DFT results

| Compound | Space group | System | Theory | Result | measured |
|---|---|---|---|---|---|
| cubic sodium tetraselenophosphate | - | - | DFT (LDA) | polycrystalline Poisson's ratio ν (Hill average) 0.363; polycrystalline longitudinal sound velocity 3.163 km s⁻¹; transverse acoustic velocity vT in polycrystalline form 1.466 km s⁻¹; ΘD (elastic) 174.3 K | - |
| zinc-blende CdS | F-43m | +2% uniaxial strain along [001], other dimensions held | DFT-PBE | calculated minimum direct energy gap 1.076 eV | unstrained CdS (sphalerite, F-43m): band gap 2.42 eV (298 K) |